Calculated properties

| Compound | Symmetry | Case | Theory | Remark | Result |
|---|---|---|---|---|---|
| Si(100)-p(2×2) + 3.4 HCl/nm², adsorbed on the bare buckled-dimer surface | - | reaction HCl(g) → HCl(surface, split or whole), cell area 1.18 nm² | r²SCAN+rVV10 | this method missed its lab check on metals | average ΔE of reaction over the coverage range from zero to the present coverage -3.00 eV; mean ΔE_rxn from 1.7 nm⁻² up to this coverage -3.04 eV |
| 3C-SiC | No. 216 | Si-site Fe | HSE | a charge may not be stable; this method missed its lab check | q_max (stable charge states) 2 e |
| α-TeO2 | P41212 | interstitial Na, in the growth that favours it most, with chemical potentials relative to the elements of -2.63 eV for Na | r²SCAN with HSE06 band edges | a lower state may be missing; not checked against measurements | defect formation energy of the +1 charge state for EF at the valence band edge -0.46 eV; formation energy (EF = Eg/2) 1.63 eV |
| isolated neutral Fe–Ge atom pair | - | spin-polarized (unrestricted), lowest state found | scalar-relativistic r²SCAN | - | total spin squared ⟨S²⟩ at an interatomic distance of 2 Å 3.02 |
| β-Si₃N₄ | - | Si interstitial, μ_tot(q = -3) = 1 μB, μ_tot(q = -4) = 0 μB, q = -3 in a metastable atomic configuration | HSE | an unsure charge correction | ΔQ (-3/-4) 1.88 amu^½ Å; peak atomic displacement for the -3/-4 charge-state pair 0.20 Å |
| In-Ga-Zn oxide (amorphous, 1:1:4 metal atomic ratio) | - | O atom (bonded to 1 In and 3 Zn at 2.00 to 2.19 Å), undefected host, quenched structure no. 2 | r²SCAN | such values missed their lab check; a learned potential made the glass | C_Q(¹⁷O) 2.13 MHz; asymmetry parameter η of the electric field gradient tensor 0.75 |
| the gas-phase oxidative addition RhCl(CO)2 + HI → RhHClI(CO)2 | - | - | ωB97M-V//ωB97X-D3(BJ) | this method missed its lab check on transition metals' reaction enthalpies | ΔrH(298 K) -81.3 kJ mol⁻¹; ΔG_rxn (100 °C, 1 bar) -26.9 kJ mol⁻¹; ΔG_rxn (200 °C, 1 bar) -11.8 kJ mol⁻¹; ΔG_rxn (300 °C, 1 bar) 3.1 kJ mol⁻¹; ΔG_rxn (400 °C, 1 bar) 18.1 kJ mol⁻¹ |
| bare Mo(110) | - | Cl atom (in Cl3Ti; bonded to Ti, and to Mo of the surface) of the adsorbed product of the step TiCl4 → TiCl3* + Cl*, coverage 0.89 per nm² | r²SCAN ΔSCF on r²SCAN+rVV10 geometries | its lab check passed, but had no case like this; the product may have lower forms | binding energy Eb of the chlorine 2p3/2 level with respect to the Fermi energy after calibration to one experimental line 199.07 eV |
| cleavage of nitrogen from surface-bound HCN, with CH and N both staying adsorbed, on θ-CuAl₂(001) terminated by aluminum | - | - | harmonic transition-state theory on RPBE//rev-vdW-DF2 | the surface itself rearranges | log10 of the forward rate coefficient in s⁻¹ at 200 °C 2.9; log10 of the forward rate coefficient in s⁻¹ at 300 °C 4.7; log10 of the forward rate coefficient in s⁻¹ at 400 °C 6.0 |
| P42/nmc tetragonal Hf₀.₅Zr₀.₅O₂, Lu on 18.8% of cation sites, compensating O vacancies on 4.69% of O sites | - | relaxed lattice parameters and positions (zero stress), one Hf₁₃Zr₁₃Lu₆O₆₁ SQS, no configurational averaging | r²SCAN+rVV10 | not checked against measurements; nearer to cubic than to tetragonal | bulk modulus (Voigt–Reuss–Hill average) 193 GPa; GH 71 GPa |
| isolated neutral Zn–Ta atom pair | - | lowest state found, impact parameter b = 0, vs. Ecm | scalar-relativistic LDA | not checked against measurements; lacks spin-orbit coupling, which matters here | r_min(E = 1 eV) 2.015 Å; r_min(E = 3 eV) 1.856 Å; r_min(E = 10 eV) 1.611 Å; r_min(E = 30 eV) 1.359 Å; r_min(E = 100 eV) 1.093 Å |
| gaseous Sc(OMe)2 | - | name: dimethoxoscandium | ωB97M-V//ωB97X-D3(BJ) | not checked against measurements | vertical ionisation energy (VIE) 5.78 eV; adiabatic ionisation energy 5.68 eV; EA (vertical) 0.60 eV; adiabatic electron affinity (AEA) 0.68 eV; vertical detachment energy (VDE) of the anion 0.67 eV |
| Zr-doped rutile TiO₂ (1 Zr replacing Ti in 8 formula units) | - | (110) film at -2% biaxial strain, space group Imm2, the ideal rutile cell's axes a ≤ b | LDA | the same calculation in PBEsol on the r2SCAN+rVV10 structure missed its lab check; for one orientation of the dopants | ion-clamped dielectric constant in the a direction 6.91; optical dielectric constant along the b axis 6.91; electronic (ion-clamped) permittivity along c 8.13 |
| tetragonal (P4mm) BaTiO₃(001) sandwiched between SrO-terminated SrRuO₃(001) electrodes under short-circuit conditions | - | 17 cation planes thick, ending in TiO2, cubic perovskite SrRuO3 strained to fit the film, abrupt single-domain model, with Hf in place of all the outermost cations at its top interface, polarized toward the top interface, planes counted from the interface that the polarization points away from | r²SCAN+rVV10 | not checked against measurements | out-of-plane polar offset Δz(cation–anion) at cation plane 1 0.10 Å; out-of-plane polar offset Δz(cation–anion) at cation plane 2 0.08 Å; out-of-plane polar offset Δz(cation–anion) at cation plane 3 0.09 Å; out-of-plane polar offset Δz(cation–anion) at cation plane 4 0.08 Å; out-of-plane polar offset Δz(cation–anion) at cation plane 5 0.09 Å; out-of-plane polar offset Δz(cation–anion) at cation plane 6 0.07 Å |
| the reactant complex of the gas-phase abstraction Ir(MeCp)(chd) + NH2 → Ir(cyclo[CH2CHCHCHCHCH])(MeCp) + NH3 | - | doublet; chd: 1,3-cyclohexadiene | r²SCAN-D4//ωB97X-D3(BJ) | not checked against measurements | H − H(separated reactants) at 298 K -92.8 kJ mol⁻¹ |
| solid Ga2(C5H10N)2H4 (C5H10N has SMILES C1CC[N-]CC1) | - | molecular crystal, space group P21/c, 2 formula units per primitive cell | PBE0-D4//rev-vdW-DF2 | the same calculation in rev-vdW-DF2 missed its lab check on differences between like compounds; melting and decomposition are ignored; this method overstates metal-organics' vapor pressures, on average over tenfold | common logarithm of the equilibrium vapor pressure in Pa at 25 °C -1.2; common logarithm of the equilibrium vapor pressure in Pa at 50 °C 0.1; common logarithm of the equilibrium vapor pressure in Pa at 100 °C 2.2; common logarithm of the equilibrium vapor pressure in Pa at 150 °C 3.8; sublimation point at 1 Torr 371 K |
| amorphous Ga-Zn oxide (Ga:Zn = 1:2) | - | Zn atom (bonded to 4 O; 3.42 Å from the defect) at an O vacancy (charge +2; the missing O was bonded to 4 Zn; nearest metals Zn at 2.2 Å, Zn at 2.6 Å, Zn at 3.0 Å, Ga at 3.1 Å and Zn at 3.2 Å) | LAK on r²SCAN geometries | such values missed their lab check; a learned potential made the glass | ⁶⁷Zn quadrupole coupling constant (C_Q) 18.2 MHz |
| In-Ga-Zn oxide (amorphous, 10:1:1 metal atomic ratio) | - | In atom (neighbours O at 2.15, 2.17, 2.18, 2.18, 2.22 and 2.22 Å; nearest metal In at 3.14 Å; 2.91 Å from the defect) at interstitial H (charge +1; as a hydroxyl; nearest metals In at 2.5 Å, In at 2.6 Å, In at 2.8 Å, In at 2.9 Å and In at 2.9 Å) | r²SCAN | not checked against measurements; a learned potential made the glass; the structure isn't a minimum in HSE06; includes a lasting rearrangement of the glass; without the cell's charged background, about 0.2 eV higher per unit of positive charge; with the core hole its sign may differ | In 1s BE shift (initial state only) vs. mean In BE of the defect-free film -0.34 eV; initial-state chemical shift of the In 1s XPS binding energy from the same atom's defect-free value -0.29 eV |
| interstitial F in amorphous In-Ga-Zn-O with an In:Ga:Zn atomic ratio of 1:2:1 | - | at a site where it rests at charge -1 as a fluoride ion, with F bonded to Ga at 2.11 Å, Zn at 2.12 Å, Ga at 2.34 Å, In at 2.49 Å, Fermi level at the conduction band minimum, against ½F2 | HSE06 (relaxed in HSE06) | a learned potential made the glass; not checked against measurements; one site in one model | energy required to form the defect in charge state -1 -3.01 eV |
| gas-phase reaction SiCl(OMe)3 → SiCl(OMe)2 + OMe | - | - | PBE0-D3(BJ) | - | length of the Si-O bond to the dissociating ligand before dissociation 1.613 Å; total Wiberg-Mayer bond order to the dissociating ligand 0.79; relaxed stretching force constant of the bond being broken 519 N/m; atoms-in-molecules (AIM) charge on the leaving ligand in the reactant -0.81 e; unrelaxed electronic dissociation energy 505 kJ mol⁻¹ |
| silver replacing one host atom in the outermost plane of the rhodium (100) surface | - | - | r²SCAN+rVV10 on rescaled rev-vdW-DF2 geometries | the same calculation in rev-vdW-DF2 missed its lab check on pure metals | energy to replace one rhodium atom with silver using the elemental solids as reservoirs -0.20 eV; E_segr from a like site at 3.7 Å depth to this site (negative if exothermic) -1.31 eV |
| pristine amorphous HfO₂ | - | HfCl4 adsorbed, surface cell area 1.19 nm², p = 10 Pa | transition-state theory on HSE06-D3(BJ)//r²SCAN+rVV10 | not checked against measurements; one patch of a glass that a learned potential made; the adsorbed molecule has a nearly broken bond | log₁₀ of the equilibrium fractional surface coverage of the undissociated molecule at 250 °C, reactions excluded 0.0 |
| SiO2 on Si0.5Ge0.5(001) strained to Si | - | Si dangling bond (backed by two Si and one Ge, a model of the Pb1 centre) near the interface, 1.0 Å into the Si0.5Ge0.5 from interface 1, total charge 0, reaction: Si• + H2 → Si-H + H | HSE06 + transition-state theory with a kT/h prefactor | one path at one site in one model; this method missed its lab check | common logarithm of the forward rate coefficient in s⁻¹, with zero-point correction, at 125 °C -0.9; common logarithm of the forward rate coefficient in s⁻¹, with zero-point correction, at 400 °C 5.0; log10 of the backward rate constant in s⁻¹, including ZPE correction, at 125 °C 10.9; log10 of the backward rate constant in s⁻¹, including ZPE correction, at 400 °C 12.0 |
| dissociation of gaseous C₃F₃ into CF₂C and CF | - | parent molecule: trifluoropropargyl radical | B2GP-PLYP-D3(BJ)//ωB97X-D3(BJ) | not checked against measurements | bond dissociation energy (BDE) at 0 K 5.33 eV |
| V_In + 2 H near the a-HfO₂/a-In₃GaZn₂O₈ interface | - | 3.2 angstroms inside the In₃GaZn₂O₈ (amorphous) from interface 1 | HISS | one site in one model; includes a wider rearrangement of the stack; the passivant doesn't stay bonded at the defect; not checked against measurements | total detachment energy of 2 H to free atoms at unchanged charge state +1 8.91 eV; −ΔE for the capture of 2 free H atoms, EF at midgap of a-In₃GaZn₂O₈ 9.15 eV |
| CuAu-ordered GaAlAs₂ | - | interstitial Mo, ordered alloy, chemical potentials referenced to the elemental phases | r²SCAN with HSE06 band edges | a lower state may be missing; not checked against measurements | formation energy (EF = Eg/2) 3.26 eV; stable charge state q at midgap EF 0.00 e |
| reaction Al(iPr-amd)Cl* → Al(iPr-amd)* + Cl* on Al/Ni-terminated NiAl(110) | - | iPr-amd: N,N'-diisopropylacetamidinate | harmonic transition-state theory on RPBE//rev-vdW-DF2 | - | log10 of the forward rate coefficient in s⁻¹ at 200 °C 9.4; log10 of the forward rate coefficient in s⁻¹ at 300 °C 10.0; log10 of the forward rate coefficient in s⁻¹ at 400 °C 10.5; log10 of the backward rate constant in site⁻¹ s⁻¹ at 300 °C and unit coverages 12.7 |
| gaseous OsCl3⁺ | - | triplet, cation of: osmium trichloride | ωB97X-D3(BJ) | - | centre-to-ligand Os–Cl distance 2.111 Å; Cl–Os–Cl interatomic angle 120 degrees |
| gaseous AlMe2Br | - | name: bromodimethylaluminium | ωB97M-V//ωB97X-D3(BJ) | not checked against measurements | adiabatic electron affinity (AEA) 0.31 eV; vertical detachment energy (VDE) of the anion 1.26 eV |
| tetragonal SnO | - | interstitial H, in the q = +1 charge state | r²SCAN | such values missed their lab check | initial-state O 1s BE shift vs. pristine bulk (one atom, 1.0 Å from defect center) 0.98 eV; ΔEB(O 1s) relative to the perfect crystal (initial state, mean of 2 atoms 2.7 Å from the defect centre) 0.10 eV; initial-state O 1s BE shift vs. pristine bulk (one atom, 3.0 Å from defect center) 0.26 eV; initial-state O 1s BE shift vs. pristine bulk (one atom at 3.7 Å from the defect center, lower-valued of 2 distinct environments there) 0.13 eV; initial-state ΔEB(O 1s) w.r.t. perfect crystal (avg. of 2 atoms at r = 3.7 Å from defect center, higher-valued of 2 site types at this r) 0.30 eV; initial-state O 1s BE shift vs. pristine bulk (one atom, 4.0 Å from defect center) 0.17 eV |
| amorphous MoO3 with 4.1 OH per nm² (a model of molybdenum's native oxide) | - | reaction O-H* + Ru(dmbd)(CO)3 → O-Ru(CO)3(dmbd·H)* (Ru(dmbd)(CO)3 = tricarbonyl(2,3-dimethylbutadiene)ruthenium), 1.46 nm² cell | HSE06-D3(BJ)//r²SCAN+rVV10 | r2SCAN+rVV10 missed its lab check on barriers; a lower path may exist; a structure isn't fully relaxed; its electronic state is in doubt; one patch of a glass that a learned potential made; the path was followed in a higher electronic state | apparent activation energy relative to the separated reactants -0.27 eV |
| bare W(110) slab | - | reaction HfCl4 → HfCl3* + Cl* at a full inhibitor layer of dichlorodimethylsilane (bound by SiMe2Cl2 → SiC2H6* + 2 Cl*; 2.0 per nm²), surface cell area 1.48 nm², p = 10 Pa | transition-state theory on rev-vdW-DF2//r²SCAN+rVV10 | not checked against measurements; from a constrained structure, not a true saddle; the inhibitors move aside, over an unknown barrier; with estimated vibrations | Arrhenius activation energy at 250 °C, relative to the adsorbed state 0.29 eV; log10 of the rate constant from the adsorbed state in s⁻¹ at 250 °C 10.3; log10 of the reverse rate constant in s⁻¹ at 250 °C 12.6; log10(r_fwd / s⁻¹) per site at 250 °C, reverse reaction neglected 4.0 |